| Compound | Symmetry | Theory | Result |
|---|---|---|---|
| C4H4ILiO5 | P21/c | r2SCAN+rVV10 | calculated minimum direct band gap 2.83 eV; calculated fundamental gap including spin–orbit effects 2.59 eV |
| CsH₂Br₃ | C2/c, #15 | HSE06 | calculated minimum direct band gap 5.71 eV; calculated fundamental gap including spin–orbit effects 5.65 eV |
| CsLiCeCl5 | C2/c | HSE06 | calculated minimum direct band gap 4.82 eV |
| NaAc2NbO6 | P21/c | HSE06 | calculated minimum direct band gap 5.24 eV; calculated fundamental gap including spin–orbit effects 5.07 eV; calculated SOC-corrected minimum direct gap 5.20 eV |